Calculated properties

Crystal, Symmetry, System, Method, Remark, Result
AlGaSb₂, P-4m2, "silver at the gallium position, ordered alloy", DD-RSH-CAM, "spin-orbit coupling matters here, and is left out; may be too deep; less sure for a partly filled d or f shell", acceptor ionization energy (0/−1) 0.25 eV; E_c − ε(0/−1) 0.91 eV; ε(−1/−2) − E_v 0.57 eV; E_c − ε(−1/−2) 0.59 eV
amorphous In-Ga oxide (In:Ga = 3:1), -, "O atom (bonded to 3 In; to 3 In and 1 Ga without the defect; 2.39 Å from the defect) at interstitial H (charge +1; as a hydroxyl; nearest metals Ga at 2.5 Å, In at 2.5 Å, In at 2.6 Å, In at 2.6 Å and In at 3.1 Å)", DFT-r2SCAN, "not checked against measurements; a learned potential made the glass; without the cell's charged background, about 0.2 eV higher per unit of positive charge; with the core hole its sign may differ", initial-state O 1s core-level binding energy shift relative to the O average in the defect-free film -0.60 eV; initial-state O 1s core-level binding energy shift relative to the same atom in the defect-free structure -0.15 eV
InGaZnO₄ in the amorphous phase, -, "In atom (bonded to 6 O; 3.20 Å from the defect) at an O vacancy with one H 2.7 Å away (charge -1; as H on metal; the missing O was bonded to 1 In and 3 Zn; the metals nearest to the vacant site are In at 1.4 Å, Zn at 2.2 Å, Zn at 2.4 Å, Zn at 3.0 Å and In at 3.2 Å)", DFT-r2SCAN, "not checked against measurements; a learned potential made the glass; metals trap two of the electrons, and in HSE06 such forms are almost never as stable as charge +1; includes a lasting rearrangement of the glass; without the cell's charged background, about 0.2 eV higher per unit of positive charge; with the core hole its sign may differ", initial-state In 1s core-level binding energy shift relative to the In average in the defect-free film -0.11 eV; initial-state In 1s core-level binding energy shift relative to the same atom in the defect-free structure 0.12 eV
the reaction Ru(CH2C(CH)CH2)(CO)3* → Ru(CO)3* + CH2C(CH)CH2* on Ru(0001) precovered with 12.6 O per nm², -, 1.59 nm² cell, rev-vdW-DF2, "this method missed its lab check on clean surfaces' barriers; the barrier may be too high, as the path starts above the reactants' lowest state; it binds differently on the clean surface; the clean surface's cell may differ in width; the clean surface's value is doubtful", "coverage-induced shift of the transition-state energy from its clean-surface value, both relative to the gas phase 4.96 eV"
HfSiO4, I41/amd, "P on Si's site next to a vacancy of Hf, charge 0, spin 1/2, about C1 symmetry, nucleus: O with 1 Si at 1.63 Å and 2 Hf at 2.11 to 2.26 Å, 2.85 Å from the atom with the most spin", DFT-HSE06, this charge is never the stable one, isotropic hyperfine interaction with the oxygen-17 nucleus -3.38 MHz; ¹⁷O dipolar hyperfine coupling T (A∥ = a_iso + 2T) -2.92 MHz; ¹⁷O C_Q 2.92 MHz; electric field gradient asymmetry parameter 0.87; ∫(ρ↑ − ρ↓) dV over the atom's Voronoi cell 0.014 electrons; s-orbital spin population in the atom's PAW sphere 0.001 electrons
2H-molybdenum disulfide, -, "carbon at the sulfur position complexed with rhenium at the molybdenum position, 2H polytype, at the measured lattice, charge +1, Cs symmetry, local vibrational mode: the highest of 3", DFT-HSE06, -, harmonic frequency 648 cm⁻¹
N_O substitutional defect near the Al₂O₃/GaN(0001) interface, -, "a-Al₂O₃ on Ga-face GaN(0001), interface 1, 1.1 Å into the a-Al₂O₃, 2 Al + 1 Ga neighbours", DFT-HSE06, one site in one model; a metastable level; includes a wider rearrangement of the stack; its depth differs with its charge; this method missed its lab check; includes rebonding, "Franck–Condon (vertical) charge transition level, +2 → +1, above the GaN valence band edge 2.36 eV; E(q = +1, geometry of q = +2) − E(q = +1, relaxed geometry) 1.41 eV; ΔQ between the relaxed geometries of charge states +2 and +1 3.4 amu^½ Å"
"hydroxylated α-cristobalite SiO₂(101) (single silanols, 4.9 OH/nm²)", -, "band of the torsion of OH bonded to Si (the 3rd highest in wavenumber of 3 such; one mode per cell) at the reacting site after the step O-Mo(NMe2)3* → O-MoH(NMe2)2* + MeN=CH2 (earlier: Mo(NMe2)4 binds at O-H and loses NMe2 as HNMe2), computational cell 1.6 nm² in area", rev-vdW-DF2, not checked against measurements; the product may have lower forms, out-of-plane IR intensity per cell 0.5 km/mol
missing O atom near the interface of amorphous La₂O₃ with amorphous HfO₂, -, "0.5 Å deep in the a-La₂O₃ layer measured from interface 1, bonded to 1 Hf and 3 La", DFT-r2SCAN, one site in one model; shallow levels aren't counted; a lower structure may be missing, stable charge state at the VBM of amorphous La₂O₃ 2 e; most stable charge state when E_F lies at the CBM of a-La₂O₃ -1 e
complex of Pt(CH₃)₂(CO)₂ with atomic chlorine that precedes the gas-phase abstraction yielding Pt(CH₂)(CH₃)(CO)₂ and HCl, -, total electron spin 1/2, r²SCAN-D4//ωB97X-D3(BJ), not checked against measurements, relative enthalpy ΔH at 298 K (isolated reactants taken as zero) -113.5 kJ/mol
Ti on the Al site at the coincidence interface between Al₃Sc(111) and Ta-terminated TaN(0001) in the WC structure, -, "A = 0.87 nm² per solute, coincidence lattice of 1:4 surface meshes, azimuthal rotation 0°, TaN strained by -1.6% and -1.6%", RPBE, "the same calculation in r2SCAN missed its lab check; an idealized interface, with no sites tried inside the TaN; the conductor would break within itself first", "Rice-Wang strengthening energy per solute atom (positive = strengthening, negative = embrittling), solute remaining on the Al₃Sc surface 0.07 eV"
"Sc-doped antipolar o-ZrO₂ (Pbca), Sc on 6.25% of cation sites, 1.56% compensating and 3.12% uncompensated V_O as fractions of O sites", -, "unstressed, disorder represented by a single Zr₃₀Sc₂O₆₁ quasirandom cell", DFT (LDA), not checked against measurements, "energy difference from the polar Pca2_1 phase, E − E(Pca2_1) -11.7 meV per formula unit"
reaction CH3* → CH2* + H* on Si-terminated C54-TiSi2(111) precovered with 10.3 CH3 per nm², -, slab area 1.36 × 10⁻¹⁴ cm² per cell, optB88-vdW//rev-vdW-DF2, the same calculation in rev-vdW-DF2 missed its lab check on clean surfaces' barriers; the surface itself rearranges; the layer rearranges into a lower form than its reference; the layer has a lower arrangement that the search missed; counts from the reactant's rearranged layer; may include a further rebuilding of the surface, energy barrier for the surface reaction from the adsorbed initial state 0.95 eV
amorphous InGaZnO_x (In/Ga/Zn molar ratio 3/2/1), -, "O atom (bonded to 2 In and 2 Ga at 1.90 to 2.27 Å), undefected host, quenched structure no. 3", LAK on r²SCAN geometries, "such values missed their lab check; a learned potential made the glass; the sign means little, as η is near 1", C_Q (e²qQ/h) of ¹⁷O 3.08 MHz
protonolysis reaction SiCl(CH₃)₃(g) + CH₃SH(g) → SiCl(CH₃)₂(SCH₃)(g) + CH₄(g), -, -, CCSD(T)//ωB97X-D3(BJ), -, Δ_rH(298 K) -60.2 kJ/mol
adsorbate-free Rh(111), -, "surface Rh atom (bonded to 9 Rh, and to 2 C of the adsorbate; 0.2 Å above the adsorbate-free surface's top heavy atom; one of 2 alike) beside intact adsorbed Ru(EtCp)2, at a coverage of 1.01/nm²", RPBE ΔSCF on r²SCAN+rVV10 geometries, "its lab check passed, but had no case like this; partly dissociated, with a bond stretched by over 18%", Rh 3d5/2 core-level binding energy relative to E_F (calibrated against one experimental peak) 307.17 eV; Rh 3d5/2 CLS relative to the substrate component -0.05 eV